{"formula": "YbRhIn4", "sg": "Pmma", "xc": "r²SCAN", "elastic constant (C11) [GPa]": 116, "elastic constant (C12) [GPa]": 53.8, "elastic constant (C13) [GPa]": 47.0, "elastic constant (C22) [GPa]": 106, "elastic constant (C23) [GPa]": 59.1, "elastic constant (C33) [GPa]": 116}
{"formula": "barium magnesium germanide BaMg3Ge2", "sg": "C2/m", "xc": "r²SCAN", "elastic constant (C46) [GPa]": -7.1}